Computed values

Calculations on manganese substituting for zirconium (Mn$_\text{Zr}$) in m-ZrO$_{2}$ (charge -2, spin 5/2, about C1 symmetry, nucleus: Zr with 7 O at 1.97 to 2.33 Å, 3.85 Å from the atom with the most spin) with PBEsol on HSE06 geometries (remark: hardly checked against measurements for such a metal; the isotropic part is numerically unsure by about 3 MHz; the isotropic part lacks core polarization) yield a ⁹¹Zr isotropic hyperfine coupling constant of -1.48 MHz.

With PBEsol on HSE06 geometries, we obtain for Y on Hf's site in HfZrO4 in Pc (polar orthorhombic phase, Hf and Zr in alternate (001) planes, charge 0, spin 1/2, about C1 symmetry, nucleus: Zr with 7 O at 2.05 to 2.23 Å, 3.16 Å from the atom with the most spin) (remark: a lower, rearranged state exists; the defect's images may have set the spin's place; the isotropic part is numerically unsure by about 3 MHz; the isotropic part lacks core polarization) a ⁹¹Zr isotropic hyperfine coupling constant of 3.16 MHz.